Crystal	Symmetry	Case	Method	Remark	Result	observed
M'-LuTaO4	P2/c	-	HSE06 hybrid DFT	-	calculated direct gap E_g^dir 6.11 eV	-
Zn2SiSe4	I-42m, no. 121	-	r2SCAN meta-GGA	-	rigidity modulus 25 GPa; tensile modulus 62 GPa	-
SrCrO4	P21/c	-	r2SCAN meta-GGA	-	calculated energy band gap 3.1 eV	band gap 2.44 eV
Bi3ScO6 (bismuth scandium oxide)	R-3, no. 148	-	HSE06 hybrid DFT	-	ω_max(Γ) in HSE06 without LO-TO splitting 648 cm-1; HSE06 I_IR of the most intense line 1670 km/mol per formula unit; total IR intensity per unit volume (HSE06) 65.25 km/mol per Å³; HSE06 IR intensity ratio I_max/ΣI 16 %	-
BaYCuSe3 (barium yttrium copper selenide)	Cmcm, no. 63	-	HSE06 hybrid DFT	-	calculated direct gap E_g^dir 2.12 eV; calculated band gap with SOC 1.74 eV; calculated density 5.61 g cm⁻³; energy above the convex hull of competing phases -55 meV/atom	-
Na3NbO4 (sodium niobium oxide)	C2/m, no. 12	-	HSE06 hybrid DFT	-	formation energy per atom -2.3 eV/atom	-
Zn2As2O7	C2/m, no. 12	-	an optimally tuned hybrid with spin-orbit coupling	-	calculated energy band gap 5.3 eV	-
Ag2HfIn intermetallic	Fm-3m, no. 225	(311) face	r2SCAN meta-GGA	-	E_vac − E_F 4.2 eV	-
HfZrSb	Pnma	-	r2SCAN meta-GGA	-	magnetic moment per atom 0.0 μ_B/atom	-
Ag2SnSeS2	Cmc21	-	r²SCAN+rVV10	-	rigidity modulus 11 GPa; tensile modulus 30 GPa	-
SrZnSbF	P4/nmm, no. 129	-	r²SCAN+rVV10	-	mean atomic volume 21 Å3/atom	-
Ba3O (barium oxide)	R-3, no. 148	-	r2SCAN meta-GGA	-	formation energy per atom -1.2 eV/atom	-
Ca2AuZn3 intermetallic	Cm, no. 8	-	G0W0 from r²SCAN	-	G0W0 quasiparticle lifetime of electrons 2 eV above the Fermi level 5.9 fs; mean free path for inelastic scattering of 2 eV electrons at the G0W0 level 2.2 nm; mean free path for inelastic scattering of 5 eV electrons at the G0W0 level 0.4 nm; G0W0 quasiparticle lifetime of holes 2 eV below the Fermi level 3.0 fs; G0W0 hole inelastic mean free path at 2 eV 2.22 nm	-
Ta3SiN2	P63/mmc, no. 194	-	r2SCAN meta-GGA	-	bulk modulus B 275 GPa	-
RbO3 (rubidium oxide)	P21/c, no. 14	-	r2SCAN meta-GGA	without LO-TO splitting	maximum zone-center phonon frequency (no LO-TO splitting) 1087 cm-1	-
chalcopyrite LiInTe2	I-42d	-	Boltzmann equation in r²SCAN	-	wave-like tunneling fraction of the lattice thermal conductivity at 300 K from the Boltzmann transport equation with r2SCAN 1.30 %; lattice thermal conductivity anisotropy ratio κ_max/κ_min at 300 K (BTE, r2SCAN) 1.38; smallest principal value of the lattice thermal conductivity tensor at 300 K from the Boltzmann transport equation with r²SCAN 4.63 W/m-K; average phonon broadening relative to mode frequency at 300 K from the BTE with the r2SCAN functional 1.28 %; Tr(κ_L)/3 at 300 K from DFT (r2SCAN) and the Boltzmann transport equation 5.21 W/m-K	-
Ca3Ir4Ge4 (calcium iridium germanide)	I-43m, no. 217	(110) face	r2SCAN meta-GGA	-	surface energy σ 1.3 J/m^2	-
ErNiAl4 intermetallic	Cmcm, no. 63	(130) face, ISPIN = 1	r2SCAN meta-GGA	-	E_vac − E_F 4.5 eV	-
NiTi2O5 (nickel titanium oxide)	Cmcm, no. 63	(023) face	r2SCAN meta-GGA	-	surface energy σ 0.9 J/m^2	-
grossite CaAl4O7	-	temperature: 300, mass of: Ca, mass: 137.0	Boltzmann equation in the hybrid HSE06, with Ca's mass set to 137	-	wave-like tunneling fraction of κ_L at 300 K from the HSE06 Boltzmann transport equation with one element's atomic mass altered 7.96 %; four-phonon scattering fraction for heat-carrying phonons at 300 K (BTE, HSE06, one element's mass changed) 5.8 %; phonon mean free path at 50% cumulative lattice thermal conductivity at 300 K (BTE, HSE06, one element's mass changed) 35.3 nm; κ_L along a at 300 K (HSE06 BTE, one element's mass changed) 6.27 W/m-K; HSE06 phonon thermal conductivity in the b direction at 300 K from Boltzmann transport theory with one element's mass artificially altered 6.54 W/m-K; κ_lat,c (300 K, BTE, HSE06, mass substitution on one element) 8.95 W/m-K	-
Ti5NbC5 (titanium niobium carbide)	Cm, no. 8	-	r2SCAN meta-GGA	-	calculated density 5.24 g cm⁻³; energy above the convex hull of competing phases -18 meV/atom; atomization energy per atom 7.12 eV/atom; density of states at the Fermi energy 0.31 per eV per atom	-
Ca4GaSn3 intermetallic	Pmm2, no. 25	-	r2SCAN meta-GGA	-	formation energy per atom -0.7 eV/atom	-
ZnCN2	I-42d, no. 122	-	the Bethe-Salpeter equation for an X-ray absorption spectrum (on r²SCAN's bands)	-	BSE absorption cross-section at the first C K-edge peak 13.9 Mb	-
LiOH·H2O	C2/m	-	r2SCAN meta-GGA	-	bulk modulus B 37 GPa	-